Calculated properties

| compound | symmetry | system | method | configurational energy relative to the ordered P3m1 structure containing 13% unlike pairs [meV per atom] |
|---|---|---|---|---|
| WSSe | #156 | P3m1 order with 20% unlike pairs | PET-MAD-S 1.6+D3(BJ) (machine-learned potential) | -2.591 |